First-principles data

Crystal, Space group, Case, Theory, Remark, Result
Al4FeMn, P4/mmm, -, PET-OMat-S (machine-learned potential), -, Hill shear modulus 71.15 GPa; Hill-averaged Young's modulus 182.3 GPa; elastic stiffness constant C11 178.5 GPa; elastic stiffness constant C12 140.6 GPa; elastic stiffness constant C13 104.5 GPa; elastic stiffness constant C33 195.3 GPa
Zn2CdSeTe2, C222, -, Stillinger-Weber (force field), doubtful: it relaxed to a cell whose proportions differ from the given one's by over 8%, Hill shear modulus 12.20 GPa; Hill-averaged Young's modulus 34.45 GPa; ν_H 0.412; polycrystalline longitudinal elastic wave velocity v_l 3.647 km s⁻¹; v_t (polycrystal) 1.413 km s⁻¹; θ_D from the mean sound velocity 160.7 K
MgCaSrBa, Pmm2, superlattice with 3/3 periodicity, MACE-MPA-0 (machine-learned potential), -, Hill shear modulus 8.83 GPa; Hill-averaged Young's modulus 22.36 GPa; ν_H 0.266; polycrystalline longitudinal elastic wave velocity v_l 3.207 km s⁻¹; v_t (polycrystal) 1.810 km s⁻¹; θ_D from the mean sound velocity 169.1 K
Cd2SiGeN4, P2221, superlattice with 2/2 periodicity, PET-OMAD-S (machine-learned potential), -, Hill shear modulus 75.98 GPa; Hill-averaged Young's modulus 197.9 GPa; ν_H 0.302; polycrystalline longitudinal elastic wave velocity v_l 6.472 km s⁻¹; v_t (polycrystal) 3.444 km s⁻¹; θ_D from the mean sound velocity 495.4 K
Ir2Ti2ZrHf, Imm2, superlattice with 1/1 periodicity, PET-OMat-S (machine-learned potential), -, Hill shear modulus 74.94 GPa; Hill-averaged Young's modulus 196.3 GPa; highest phonon frequency at q = 0 for the cell used in the calculation 368.1 1/cm; ν_H 0.310; polycrystalline longitudinal elastic wave velocity v_l 4.791 km s⁻¹; v_t (polycrystal) 2.515 km s⁻¹
ZnPdPtSc, I-4m2, -, MACE-MPA-0 (machine-learned potential), -, Hill shear modulus 51.20 GPa; Hill-averaged Young's modulus 137.1 GPa; elastic stiffness constant C11 184.6 GPa; elastic stiffness constant C12 99.47 GPa; elastic stiffness constant C13 130.1 GPa; elastic stiffness constant C33 204.5 GPa
Cd4SSeTe2, I-4, -, PET-MAD-S 1.6+D3(BJ) (machine-learned potential), -, Hill shear modulus 13.71 GPa; Hill-averaged Young's modulus 37.44 GPa; elastic stiffness constant C11 57.01 GPa; elastic stiffness constant C12 41.24 GPa; elastic stiffness constant C13 41.34 GPa; elastic stiffness constant C33 56.32 GPa
RhCoCr4, F-43m, superlattice with 1/1 periodicity, PET-OMat-S (machine-learned potential), -, Hill shear modulus 96.70 GPa; Hill-averaged Young's modulus 253.8 GPa; highest phonon frequency at q = 0 for the cell used in the calculation 318.4 1/cm; ν_H 0.312; polycrystalline longitudinal elastic wave velocity v_l 6.451 km s⁻¹; v_t (polycrystal) 3.370 km s⁻¹
ZnMgO2, P3m1, superlattice with 3/3 periodicity, DFT (r2SCAN), -, Hill shear modulus 46.44 GPa; Hill-averaged Young's modulus 125.2 GPa; ν_H 0.347; polycrystalline longitudinal elastic wave velocity v_l 6.815 km s⁻¹; v_t (polycrystal) 3.295 km s⁻¹; θ_D from the mean sound velocity 484.2 K
SnInAu2Ag4, P3m1, superlattice with 1/1 periodicity, PET-OMAD-S (machine-learned potential), -, Hill shear modulus 15.07 GPa; Hill-averaged Young's modulus 42.99 GPa; elastic stiffness constant C11 113.5 GPa; elastic stiffness constant C12 84.45 GPa; elastic stiffness constant C13 84.76 GPa; elastic stiffness constant C33 144.6 GPa
FeVMnSi, I-4m2, superlattice with 3/3 periodicity, SevenNet-0 (machine-learned potential), -, Hill shear modulus 27.18 GPa; Hill-averaged Young's modulus 77.69 GPa; ν_H 0.429; polycrystalline longitudinal elastic wave velocity v_l 5.614 km s⁻¹; v_t (polycrystal) 1.974 km s⁻¹; θ_D from the mean sound velocity 297.7 K
ZnMgC2N4, R-3m, superlattice with 1/1 periodicity, PET-OMAD-S (machine-learned potential), -, Hill shear modulus 22.92 GPa; Hill-averaged Young's modulus 64.34 GPa; elastic stiffness constant C11 147.8 GPa; elastic stiffness constant C12 60.78 GPa; elastic stiffness constant C13 72.99 GPa; elastic stiffness constant C33 378.0 GPa